Calculated properties

a free-standing (101) film of 3 cation layers cut from polar orthorhombic (Pca21) HfO2, polar axis c, bare, faces named by its polarization as cut by r2SCAN+rVV10 (remark: not checked against measurements; the film left that phase as it relaxed, and what it became depends on the search) → cation layer 1–2 spacing (numbering from the +P face) 1.650 Å, cation layer 2–3 spacing (numbering from the +P face) 1.650 Å